Simulation summary

DFT-HSE06 gives CsCuZrSe3 (Cmcm) a calculated smallest direct gap of 1.08 eV, a mass per unit volume of 5.34 g/cm3 and an E_hull (compound itself excluded from the hull) of -66 meV per atom.

DFT-r2SCAN predicts that Cs3Au3SbP (R3m) has a cell volume per atom of 35.5 Å³/atom.

DFT-PBE gives MgCoRh2 (Fm-3m) an energetic preference for ferromagnetism over the lowest-lying alternative ordering of 46.4 meV per magnetic atom.

r2SCAN+rVV10 predicts that Rb2PbCrBr6 (P-1) has a mass per unit volume of 4.69 g/cm3, an E_hull (compound itself excluded from the hull) of 9 meV per atom and an E_coh per atom of 3.17 eV/atom.

r2SCAN+rVV10 predicts that ThTiF8 (P4/nbm) has a mass per unit volume of 5.02 g/cm3, an E_hull (compound itself excluded from the hull) of 63 meV per atom and an E_coh per atom of 5.82 eV/atom.

r2SCAN+U predicts that Mn5ZrSi8O24 (P4/nbm) (remark: the magnetic order is undecided) has a maximum local magnetic moment of 4.42 μ_B and a net magnetization of 0.66 T.

an optimally tuned hybrid (PBE-based, with a spin-orbit correction) predicts that LuOI (P4/nmm) has a min. direct gap minus E_g (optimally tuned hybrid DFT) of 0.27 eV.

DFT-r2SCAN predicts that Nd3Pd3Bi4 (P-4m2) (remark: 4f moments left out) has a net spin moment of 0.00 μ_B/atom.

DFT-r2SCAN gives ZnVO2 (R-3m) a cell volume per atom of 9.8 Å³/atom.

HSE06 with spin-orbit coupling predicts that Mg2HfTiO6 (R3) has an offset of the lowest direct bandgap above the fundamental bandgap (HSE06 hybrid functional with spin–orbit interaction) of 0.03 eV and a HSE06 band gap reduction due to spin-orbit coupling of 0.03 eV.

r2SCAN+U gives Cr7O12 (P-1) an enthalpy of formation of -2.21 eV/atom.

DFT-r2SCAN predicts that Mo2GaC MAX phase (P63/mmc) has a mass per unit volume of 8.56 g/cm3, an E_hull (compound itself excluded from the hull) of 43 meV per atom and a density of states at the Fermi energy of 0.54 per eV per atom. Measurements on it find a density of 8.79 g/cm³ (theoretical density from lattice parameters).

G₀W₀@r2SCAN (with r2SCAN's spin-orbit coupling added) gives LiAuF4 (C2/c) a calculated direct QP gap (G₀W₀+SOC) of 6.29 eV and a calculated energy of the minimum direct gap above E_g in G₀W₀ with SO coupling of 0.01 eV.

r2SCAN+rVV10 gives LaBi2I5 (P21/m) a mass per unit volume of 6.09 g/cm3, an E_hull (compound itself excluded from the hull) of 25 meV per atom and an E_coh per atom of 3.11 eV/atom.

DFT-HSE06 gives CsLiMn2Sb2 (I4mm) a maximum local magnetic moment of 4.37 μ_B and a net magnetization of 0.00 T.

DFT-HSE06 predicts that CuHf2N3 (Cmcm) has a net spin moment of 0.00 μ_B/atom.